A (100)-oriented surface of RhCo2Pt (space group I-4m2, #119) (7.4 Å thick film) was studied in HSE (remark: doubtful: it includes the strain energy of another functional's geometry), where its surface energy per unit area equals 1.81 J/m².